{"formula": "amorphous InGaZnO4 (a-InGaZnO4)", "case": "H atom (of a hydroxyl; nearest O at 0.982 and 1.90 Å; its O has Ga at 1.90 Å (which has 4 O), In at 2.32 Å (6 O)) at interstitial H (charge -1; as a hydroxyl; nearest metals Ga at 2.4 Å, Zn at 2.6 Å, In at 2.8 Å, Ga at 3.1 Å and Zn at 3.3 Å)", "xc": "r2SCAN", "remark": "such values missed their lab check, which had only other elements; a learned potential made the glass; metals trap two of the electrons, and in HSE06 such forms are almost never as stable as charge +1; includes a lasting rearrangement of the glass", "²H quadrupole coupling constant C_Q [MHz]": 0.242, "EFG tensor asymmetry": 0.10}